Simulation summary

At the DD-PBE0 on HSE06 geometries level, a pair made of La replacing Zr and an O monovacancy in monoclinic ZrO2 (charge 0, spin 1/2, on the O site with 3 Zr at a mean 2.09 Å, about C1 symmetry, nucleus: Zr with 7 O at 2.04 to 2.29 Å, 3.46 Å from the atom with the most spin) (remark: not checked against measurements) shows a CQ(⁹¹Zr) of -22.3 MHz.